Computed values

[vdW-DF2] K2HCl (11-20) (R-3m, #166), 4.3 Å film: CBM depth below vacuum = 0.74 eV
[DFT (PBEsol)] lithium indium telluride (LiInTe2) (P3m1, #156), (11-20)-oriented surface, 6.8 Å film: CBM depth below vacuum = 4.21 eV